First-principles data

Crystal  Symmetry  Case  Method  Ionization energy [eV]
MgZn₂N₂  P3̄m1, no. 164  (112̄0)-oriented surface, 9.9 Å slab  HISS  5.2
Ag₄SiO₄  P4₂/n, no. 86  (001)-oriented surface, 4.6 Å slab  HSE06  6.6